Formula, Space group, System, Method, Remark, Result
tetragonal Zn₂STe, P4̄m2, "+3% biaxial strain in the (001) plane, other dimensions held", PBEsol+D3(BJ)+U, -, "energy relative to the unstrained cell 16.92 meV/atom; mean in-plane stress, positive in tension 3.891 GPa"
rock salt SrO, Fm3̄m, "-3% biaxial strain in the (001) plane, other dimensions held", DFT (PBEsol), -, "energy relative to the unstrained cell 25.28 meV/atom; mean in-plane stress, positive in tension -8.671 GPa"
rhombohedral RbO₃Br, R3m, "+1% biaxial strain in the (0001) plane, other dimensions held", WC, -, "energy relative to the unstrained cell 0.484 meV/atom; mean in-plane stress, positive in tension 0.478 GPa"
white tin (Sn), -, "+2% biaxial strain in the (001) plane, other dimensions held", DFT (PBEsol), doubtful, energy relative to the unstrained cell 8.834 meV/atom
Pd, Fm-3m, +2.25% biaxial strain in the (001) plane, GFN1-xTB (tight binding), -, "energy relative to the unstrained cell -1.106 meV/atom; mean in-plane stress, positive in tension 0.168 GPa"
antifluorite Mg₂Si, -, "+1% biaxial strain in the (110) plane, other dimensions held", PET-OMAD-S (machine-learned potential), -, "energy relative to the unstrained cell 1.708 meV/atom; mean in-plane stress, positive in tension 1.285 GPa"
O3-NaCoO₂, -, +0.5% biaxial strain in the (0001) plane, DFT (r2SCAN), -, "energy relative to the unstrained cell 0.527 meV/atom; mean in-plane stress, positive in tension 1.978 GPa"
AlSb, -, +1.5% uniaxial strain along [110], PBE+D3, -, "energy relative to the unstrained cell 1.574 meV/atom; uniaxial stress, positive in tension 1.142 GPa"